Crystal  Space group  System  Functional  Result
Fe2Pt3 intermetallic  R-3m  -  SevenNet-0 (machine-learned potential)  volume 14 Å³/atom
KNbO2S  P4mm  -  HSE06@PBE  theoretical smallest direct gap 3.198 eV
GeSi7C7Sn  P3m1  +0.5% uniaxial strain parallel to [0001]  GFN1-xTB (tight binding)  volume 13 Å³/atom
WSSe  -  sheet, +0.8% biaxial strain in its plane  GGA-PBE  mean electron mass 0.32 m_e